Pb₃Se₄Zn (#166) was studied in GFN1-xTB (tight binding), where its cell volume per atom equals 24.9 Å³ per atom.
strontium digallide (#191) was studied in MACE-MPA-0 (machine-learned potential), where its cell volume per atom equals 26.1 Å³ per atom.
In2GaAlO4 (P-3m1) was studied in PBE (remark: doubtful), where its C44 equals 45.58 GPa, its ν_H equals 0.266, its longitudinal sound velocity v_l (polycrystalline) equals 6.099 km s⁻¹, its transverse wave speed c_T in a polycrystalline solid equals 3.443 km s⁻¹ and its Debye temperature (elastic) equals 488.4 K.
GaSb₂Sc (#156) was studied in HSE06, where its calculated minimum vertical band gap equals 1.020 eV.
Within PBE, HfSi₂Zr (#11) (remark: doubtful: it includes the strain energy of another functional's geometry) is found to have a relative energy E_rel (reference: Pmn21 ordering) of 0.652 meV atom⁻¹.
α-argentic fluoride (#61) (+2% biaxial strain in the (001) plane) was studied in rev-vdW-DF2, where its density of electronic states g(E) within roughly 0.4 eV on either side of the Fermi level equals 0.531 states/eV per atom, its strain energy equals 3.310 meV atom⁻¹ and its average in-plane stress (tensile positive) equals 2.174 GPa.
HgN₂Si (#122) (at 2.5 GPa) was studied in PBE, where its cell volume per atom equals 12.3 Å³ per atom.
Ga₃Pd₄Si (#146) was studied in PET-MAD-S 1.6 (machine-learned potential), where its cell volume per atom equals 14.5 Å³ per atom.
Within PET-OMat-S+D3(BJ) (machine-learned potential), orthorhombic La₂O₅Ti (+2.4% uniaxial strain along [100]) is found to have a strain energy of 3.069 meV atom⁻¹ and a σ (uniaxial, tension positive) of 2.708 GPa.
HfTi7N8 (P2/m) (-0.5% biaxial strain in the (100) plane) was studied in PET-OMAD-S (machine-learned potential), where its strain energy equals 0.840 meV atom⁻¹ and its average in-plane stress (tensile positive) equals -2.781 GPa.
Within HSE06@PBE, K₆NbSe₁₆Ta (#5) (-1% biaxial strain in the (001) plane) is found to have a calculated minimum vertical band gap of 1.814 eV.
Within PBEsol, CaO₄Zn₃ (#156) is found to have a volumetric mass density of 4.763 g/cm^3, an average nearest-neighbor distance ⟨d_NN⟩ of 2.005 angstrom, a lattice constant a of 3.346 angstrom, a cell length c of 21.59 angstrom and a mean Ca-site bond distance (CN = 4) of 2.167 angstrom.
Within rigid-ion Morse (force field), BaCaO₆Zr₂ (#25) is found to have a G_Hill of 93.42 GPa, a VRH Young's modulus of 236.9 GPa, a ν_H of 0.268, a longitudinal sound velocity v_l (polycrystalline) of 7.509 km s⁻¹, a transverse wave speed c_T in a polycrystalline solid of 4.226 km s⁻¹ and a Debye temperature (elastic) of 574.5 K.
AlPb (C2/m) was studied in PBEsol, where its density of electronic states g(E) within roughly 0.2 eV on either side of the Fermi level equals 0.439 states/eV per atom and its average electron speed at the Fermi level equals 11.17 10⁵ m/s.
HgSe₂Zn (#186) (on the lattice of HgZnS2) was studied in Stillinger-Weber (force field), where its G_Hill equals 23.57 GPa, its VRH Young's modulus equals 65.09 GPa, its C11 equals 105.5 GPa, its C12 equals 68.96 GPa, its C13 equals 84.75 GPa and its C33 equals 165.2 GPa.
C₅Si₄Sn (#160) (+2.4% biaxial strain in the (10-10) plane) was studied in GFN1-xTB (tight binding), where its cell volume per atom equals 12.1 Å³ per atom.
Within rSCAN, AuPdSn2 (P-31m) (at 6 GPa) is found to have a cell volume per atom of 20.2 Å³ per atom.
MgO₆Sn₂Zn (#146) (+2.4% biaxial strain in the (0001) plane) was studied in PBEsol, where its lattice constant a equals 5.420 angstrom, its cell length c equals 13.83 angstrom, its volumetric mass density equals 5.990 g/cm^3, its average nearest-neighbor distance ⟨d_NN⟩ equals 2.062 angstrom, its minimum distance from Mg to its nearest neighbors equals 2.085 angstrom and its d_max from Mg to its first coordination shell equals 2.217 angstrom.
SnSi4Ge5 (Cm) was studied in PET-OMAD-S (machine-learned potential) (remark: without LO-TO splitting), where its top zone-centre optical mode equals 393 cm-1.
Cl₄MgZn (#65) was studied in RPBE, where its cell volume per atom equals 24.1 Å³ per atom.
CdTe₂Zn (#156) was studied in PBEsol (remark: without LO-TO splitting), where its top zone-centre optical mode equals 175 cm-1.
Within PBEsol, 2H-carborundum (+1.5% biaxial strain in the (0001) plane, other dimensions held) is found to have a lowest optical phonon frequency at Γ (imaginary shown as negative) of 254.1 cm-1.
C₂Mo₃ (#194) was studied in r²SCAN, where its heat of formation equals 0.11 eV atom⁻¹. Measurements on C2Mo3 (phase not stated) find a formation enthalpy of -64 kJ/mol, or -0.133 eV/atom.
KBiHf2O6 (P4/mmm) was studied in MACE-MPA-0 (machine-learned potential), where its cell volume per atom equals 14.1 Å³ per atom.